Simulation summary

orthorhombic C3MnSc3 in #63 was studied in r2SCAN meta-GGA, where its mean spins with what they induce (Mn) equals 1.17 μB.
KMn(HSO4)(SO4)·2H2O in P1 was studied in r2SCAN+U, where its mean spins with what they induce (Mn) equals 5 μB.
Within r2SCAN meta-GGA, Mn2RhO6 in P-31m is found to have a mean spins with what they induce (Mn) of 2.86 μB and a mean spins with what they induce (Rh) of 0.73 μB.
Within r2SCAN meta-GGA, monoclinic IrNa2NiO4 in #10 is found to have a mean spins with what they induce (Ni) of 1.83 μB and a mean spins with what they induce (Ir) of 0.72 μB.
tetragonal F5Fr2Mn in #123 was studied in r2SCAN+U, where its mean spins with what they induce (Mn) equals 4 μB.
triclinic AgO6WZn2 in #1 was studied in r2SCAN meta-GGA (remark: Some of its fitted couplings may be false, so none of these values can be relied on), where its mean spins with what they induce (Ag) equals 1 μB.
trigonal AgAsO6Pt in #163 was studied in r2SCAN meta-GGA, where its mean spins with what they induce (Ag) equals 0.94 μB.
Within r2SCAN meta-GGA, trigonal Bi2NTi6 in #164 is found to have a mean spins with what they induce (Ti) of 0.25 μB.
Within r2SCAN meta-GGA, tetragonal PdPtTi2 in #123 is found to have a mean spins with what they induce (Ti) of 0.78 μB.
Within r2SCAN+U, tetragonal AsCrO6Sc in #102 is found to have a mean spins with what they induce (Cr) of 2 μB.
cubic B7Cu3IO13 boracite was studied in r2SCAN+U, where its mean spins with what they induce (Cu) equals 1 μB.
Within r2SCAN+U, CuSeO4 in C2/c is found to have a mean spins with what they induce (Cu) of 1 μB.
rhombohedral Gd3O6Sc in #148 was studied in r2SCAN meta-GGA, where its mean spins with what they induce (Gd) equals 7 μB.
Within r2SCAN meta-GGA, trigonal AlCrW in #156 (remark: With all its spins parallel, the crystal lies 166 meV per spin above this order in r2SCAN, which is far less than in the model. So its spins don't follow the model, and none of these values can be relied on) is found to have a mean spins with what they induce (Cr) of 1.45 μB.
Within r2SCAN+U, orthorhombic F8Mn2NaV in #65 is found to have a mean spins with what they induce (Mn) of 5 μB and a mean spins with what they induce (V) of 2 μB.
monoclinic Cu2NiRh in #12 was studied in r2SCAN meta-GGA, where its mean spins with what they induce (Ni) equals 0.39 μB and its mean spins with what they induce (Rh) equals 0.46 μB.
Within r2SCAN meta-GGA, trigonal AlIrO6Y in #163 is found to have a mean spins with what they induce (Ir) of 2.78 μB.
Sr2FeAlO6 in Fm-3m was studied in r2SCAN meta-GGA, where its mean spins with what they induce (Fe) equals 2.96 μB.
Within r2SCAN+U+rVV10, triclinic Br6Fe2I2Li in #2 is found to have a mean spins with what they induce (Fe) of 4.5 μB.
MnCr2O4 in Fd-3m was studied in r2SCAN meta-GGA, where its mean spins with what they induce (Mn) equals 4.82 μB and its mean spins with what they induce (Cr) equals 2.91 μB.
Within r2SCAN meta-GGA, tetragonal Al2AuFe in #123 is found to have a mean spins with what they induce (Fe) of 1.18 μB.
orthorhombic O2RhSr in #63 was studied in r2SCAN meta-GGA, where its mean spins with what they induce (Rh) equals 0.40 μB.
Within r2SCAN meta-GGA, cubic Cu3Fe4O12Sm in #204 is found to have a mean spins with what they induce (Fe) of 4.65 μB.
Within r2SCAN meta-GGA, tetragonal CoLaN in #131 (remark: With all its spins parallel, the crystal lies 7.9 meV per spin above this order in r2SCAN, which is far more than in the model. So its spins don't follow the model, and none of these values can be relied on) is found to have a mean spins with what they induce (Co) of 1.18 μB.
orthorhombic MnO8SbV2 in #65 was studied in r2SCAN+U, where its mean spins with what they induce (Mn) equals 4 μB and its mean spins with what they induce (V) equals 1 μB.
tetragonal CuLi2O4Sc in #119 was studied in r2SCAN meta-GGA, where its mean spins with what they induce (Cu) equals 1.05 μB.
rhombohedral BaSe8V6 in #148 was studied in r2SCAN meta-GGA, where its mean spins with what they induce (V) equals 2.05 μB.
trigonal Cl6CsMgMo in #149 was studied in r2SCAN+U+rVV10, where its mean spins with what they induce (Mo) equals 3 μB.
trigonal Ag2S6ScTi2 in #162 was studied in r2SCAN meta-GGA, where its mean spins with what they induce (Ti) equals 0.41 μB.
rhombohedral CaEuTe2 in #166 was studied in r2SCAN+U, where its mean spins with what they induce (Eu) equals 6.97 μB.
trigonal AcO6RhRu in #149 was studied in r2SCAN meta-GGA, where its mean spins with what they induce (Rh) equals 0.51 μB and its mean spins with what they induce (Ru) equals 2.49 μB.
monoclinic Cl5FeMnRb in #15 was studied in r2SCAN+U+rVV10, where its mean spins with what they induce (Mn) equals 5 μB and its mean spins with what they induce (Fe) equals 4 μB.